Simulation summary

[DFT (r2SCAN)] Ba3PdCd3(001) slab (Imm2): E_surf = 0.29 J/m²
[DFT (r2SCAN)] Zr4AlN2(0001) slab (P63/mmc): E_surf = 1.84 J/m²
[DFT (r2SCAN)] double perovskite Sr2CoNbO6(311) slab (Fm-3m), spin polarization neglected: E_surf = 1.51 J/m²
[DFT-PBEsol] Cu5Ge(0001) slab (R32): E_surf = 1.35 J/m²
[DFT (r2SCAN)] Mg3Nb2O8(010) slab (C2/c): E_surf = 1.00 J/m²
[r2SCAN+rVV10] Ti3Cd3O (Fd-3m), (331) surface (remark: perhaps lowered by a distortion): E_surf = 1.22 J/m²
[DFT (r2SCAN)] La4PdCu3(10-1) slab (Pm): E_surf = 0.97 J/m²
[DFT (r2SCAN)] HfOS (P213), (210) surface: E_surf = 1.14 J/m²